First-principles data

[r²SCAN] amorphous phase of InGaZnO4 (3 K/ps quench), Zn atom (bonded to 3 O and 1 H; to 4 O without the defect; 1.72 Å from the defect) at an O vacancy holding one H (charge +1; as H on metal; the missing O was bonded to 2 Ga and 1 Zn; nearest metals Ga at 1.7 Å, Zn at 1.8 Å, Ga at 2.1 Å, Zn at 3.6 Å and In at 3.6 Å) (remark: not checked against measurements; a learned potential made the glass; includes a lasting rearrangement of the glass; without the cell's charged background, about 0.2 eV higher per unit of positive charge; with the core hole its sign may differ): Zn 1s binding energy shift in the initial-state approximation, relative to the Zn mean in the pristine film = 0.40 eV, defect-induced initial-state shift in the Zn 1s binding energy of the same atom = 0.82 eV
[rev-vdW-DF2] substitutional Ga impurity at a lattice site 3.0 Å beneath the (10-10) surface of Ru (remark: this method missed its lab check on pure metals): substitution energy E_sub with GaH3 gas minus 3/2 H2 as the Ga reservoir and solid Ru as the Ru reservoir = -1.34 eV, segregation energy E_seg with respect to the same type of site at a depth of 4.6 Å (negative if this site is favoured) = 0.12 eV